{"compound": "K₂LiO₄V", "space_group": "Cmc2₁, no. 36", "method": "HSE", "calculated band gap [eV]": 5.60}